{"compound": "CuY₂Mg₃", "space_group": "R-3m", "system": "Mg_{Cu}⁰, 24-atom cell, μi = μi(pure element)", "method": "PET-OMAD-S (machine-learned potential)", "formation energy [eV]": -0.07}
{"compound": "sodium trifluorocuprate", "space_group": "Pnma", "method": "PBEsol+U", "remark": "doubtful: the run may have ended in a false, metastable or unconverged electronic or spin state", "largest spin moment on one atom [μB]": 0.000}